Simulation summary

In<sub>x</sub>Ru<sub>1−x</sub>Sb (x = 0.733) (No. 216), random alloy; r2SCAN+rVV10; heat of formation: 0.1 eV/atom
Br<sub>7</sub>Cs<sub>2</sub>Ge<sub>2</sub>Rb (No. 12), Ba substituting for Cs (BaCs); r2SCAN+rVV10 with HSE06 band edges (remark: further charges may be stable); unpaired electron number in the q = +1 state: 0.00; unpaired electron number in the q = 0 state: 1
La2O3, F migration by the vacancy mechanism, hexagonal, on O's site, paired with a vacancy of O, charge +1; RPA+ on r2SCAN's orbitals (remark: At the highest saddle the closed shell isn't the lowest electronic state; In r2SCAN a state with 2 unpaired electrons is lower at the lowest form or the saddle, and no path was calculated in it; r2SCAN's gap at that k-point is only 0.42 eV in one structure, and the RPA is unsure at small gaps; this method missed its lab check); energy barrier for diffusion within the (0 0 1) plane: 2.03 eV
rhombohedral graphite (carbon), dilute substitutional O atom (OC); r2SCAN+rVV10; solution enthalpy referenced to the pure solute element: 2.98 eV; solution energy E<sub>sol</sub> at solute saturation: 5.05 eV; relaxation volume ΔV<sub>rel</sub>: -0.3 Å³ per solute atom; strongest impurity–vacancy binding energy (vacancy on a neighbouring site): 7.08 eV
C<sub>2</sub>H<sub>2</sub>BrN<sub>3</sub>Zn (No. 14); r2SCAN+rVV10; interlayer binding energy without relaxation of the isolated layer: 28.9 meV/Å²; repeat distance per layer in the bulk: 5.64 Å; min. interlayer contact length: 2.63 Å
Cu<sub>3</sub>Ni (No. 221), Cu vacancy migration, path: the easiest; r2SCAN on a learned potential's paths; barrier height for migration: 0.82 eV
vanadia (No. 9), Li at an interstitial site (Li<sub>i</sub>); r2SCAN with HSE06 band edges (remark: further charges may be stable); zero-phonon line energy E<sub>ZPL</sub> for capture of a hole by the defect with charge 0: 2.62 eV; lattice relaxation energy for hole capture by the 0 charge state: 0.58 eV; average phonon energy ⟨ħω⟩ for hole trapping at a defect of charge 0: 100 meV; lower bound on the Huang–Rhys factor S for hole capture in charge state 0: 5.8; classical activation energy for non-radiative capture of a hole by the defect with charge 0: 1.77 eV; photoluminescence peak energy for radiative recombination of a valence-band hole with the defect in charge state 0: 2.03 eV
GeAsP (C2); r2SCAN+rVV10; heat of formation: 0.0 eV/atom
ordered VW<sub>0.25</sub>Mo<sub>0.75</sub>(011) (No. 47), VW-terminated, with VMo beneath; r²SCAN; work function φ: 4.0 eV
WOBr4 (I4), O on Br's site; r2SCAN+rVV10 with HSE06 band edges; unpaired electron number in the q = +1 state: 0.00; unpaired electron number in the q = 0 state: 1; unpaired electron number in the q = -1 state: 0.00
Cu<sub>2</sub>Se<sub>3</sub>Si (No. 9), interstitial Se (Se<sub>i</sub>); HSE (remark: further charges may be stable); trap level E<sub>t</sub> − E<sub>v</sub> (0/2-): 1.21 eV; trap depth E<sub>c</sub> − E<sub>t</sub> (0/2-): 0.18 eV
ferroelectric LiNbO3 (R3c), H on O's site; HSE (remark: further charges may be stable); zero-phonon line energy E<sub>ZPL</sub> for capture of a hole by the defect with charge 0: 4.14 eV; lattice relaxation energy for hole capture by the 0 charge state: 0.98 eV; average phonon energy ⟨ħω⟩ for hole trapping at a defect of charge 0: 90 meV; lower bound on the Huang–Rhys factor S for hole capture in charge state 0: 10.9; classical activation energy for non-radiative capture of a hole by the defect with charge 0: 2.57 eV; photoluminescence peak energy for radiative recombination of a valence-band hole with the defect in charge state 0: 3.17 eV
B<sub>2</sub>CrGaO<sub>6</sub>(01-12) (No. 148), terminated by half a plane of O, with half a plane of B<sub>2</sub>O<sub>2</sub>, half a plane of O and GaCr beneath; r2SCAN+U; m<sub>loc</sub> of the uppermost Cr sites: 2.38 μB
wurtzite AlN (P63mc), vacancy of N next to interstitial H; HSE (remark: at or just beyond a band edge in HSE06); trap level E<sub>t</sub> − E<sub>v</sub> (2-/3-): 5.89 eV; trap depth E<sub>c</sub> − E<sub>t</sub> (2-/3-): -0.29 eV
AlCuSeTe(011) (No. 24), Cu-terminated, with Se beneath, from the bulk band edges; HSE; ionization potential: 5.6 eV
Ge<sub>2</sub>Pd<sub>2</sub>Sr(101) (No. 139), terminated by half a plane of Sr, with Pd beneath; r²SCAN; surface energy: 1.0 J/m^2